## Ta5N6 [P6_3/mcm], diffusion of interstitial Ru
r²SCAN results
Bader charge of Ru (in the lowest state): 0.83 e
magnetic moment of Ru (in the lowest state): 0 μB
relaxation volume (in the lowest state): 6.6 Å³
shortest Ru-N distance (in the lowest state): 2.11 Å

## Ru(0001), with a quarter layer of O in hcp hollows (2×2), surface Ru atom (bonded to 9 Ru, and to Cl and W of the adsorbate; 1.1 Å below the adsorbate-free surface's top heavy atom) beside reacted WCl6 (split into Cl4W (on O and Ru) and 2 × Cl (on Ru)), coverage 0.99 per nm²
r2SCAN on r2SCAN+rVV10 geometries results
remark: other products may be lower
Bader charge of Ru (ground state): 0.05 e
Bader charge of Ru (with the core hole, counting its charge): -0.23 e